First-principles data

We ran HSE06 on r2SCAN geometries on an O atom (bonded to 3 In and 1 Zn; 3.39 Å from the defect) at interstitial H (charge -1; as a hydroxyl; nearest metals Zn at 2.4 Å, In at 2.7 Å, In at 2.8 Å, Zn at 2.9 Å and In at 2.9 Å) in low-density a-InGaZnO4 model with ρ = 4.75 g·cm⁻³ (remark: such values missed their lab check; a learned potential made the glass; metals trap two of the electrons, and in HSE06 such forms are almost never as stable as charge +1; includes a lasting rearrangement of the glass) and found that its ¹⁷O quadrupolar coupling constant C_Q is -2.73 MHz.